Formula  Space group  Functional  Result
MnNbO6V  P2_1/m, monoclinic  HSE06  calculated direct band gap 2.46 eV
CuLa2MnO6  C2/m, monoclinic  r2SCAN+U  electron mass parallel to the c-axis 0.55 mₑ; effective mass of electrons along the crystallographic b axis 0.79 mₑ
LaRhSr2  R3m, rhombohedral  r2SCAN  average Bader volume per Sr atom 43.5 Å³; average Bader volume per La atom 36.5 Å³; average Bader volume per Rh atom 37.9 Å³
C9H9CuNO2S  P-1, triclinic  r2SCAN+rVV10  electron effective mass at 18° from c* 12 mₑ